- Ge(100)-(2×1), with one H on each dimer atom, after replacing 3.1 H per nm² by Br, removal of one surface atom as GeBr(g), 1.28 nm² cell: HSE06//r²SCAN+rVV10 (remark: not checked against measurements; an upper bound) ΔE_removal at the most favorable site found, with any ligands drawn from the surface 4.85 eV
- gaseous VCl3(OSiMe3), name: trichloro(trimethylsiloxo)vanadium: B2GP-PLYP-D3(BJ)//ωB97X-D3(BJ) (remark: not checked against measurements) vertical ionization energy 7.73 eV, adiabatic ionisation energy 7.49 eV, EA_vert 2.40 eV, EA_ad 3.13 eV, negative-ion vertical detachment energy 3.64 eV
- amorphous In-Ga mixed oxide with a molar In-to-Ga ratio of 2:1, O atom (bonded to 2 In and 1 Ga; 3.26 Å from the defect) at an O vacancy holding one H (charge -1; as H on metal; the missing O was bonded to 2 In and 2 Ga; nearest metals In at 1.9 Å, Ga at 1.9 Å, Ga at 2.1 Å, In at 2.6 Å and Ga at 3.5 Å): r²SCAN (remark: not checked against measurements; a learned potential made the glass; metals trap two of the electrons, and in HSE06 such forms are almost never as stable as charge +1; without the cell's charged background, about 0.2 eV higher per unit of positive charge; with the core hole its sign may differ) initial-state chemical shift of the O 1s binding energy from its mean in the defect-free film -0.07 eV, change in the atom's initial-state O 1s binding energy on introducing the defect -0.34 eV
- amorphous Ga2O3, reaction Ga-O + H2 → Ga-H + H-O of one molecule with one Ga-O bond, at one 1.78 Å bond picked for a low transition state and for a low product, with the attacked Ga bonded to 4 O, and the leaving O to 2 Ga at an angle of 140° to the bond, before the molecule comes: r²SCAN+rVV10 (remark: a learned potential made the glass) q_Bader(attacked Ga) 1.94 e, net atomic charge of the leaving O from Bader analysis -1.29 e